Crystal & System & Functional & Calculated bandgap energy [eV] \\
\hline
YAuBi$_2$ & (101)-oriented film, film thickness ca. 8 Å, Miller indices {112} referred to the underlying tetragonal lattice & BEEF-vdW & 0.00 \\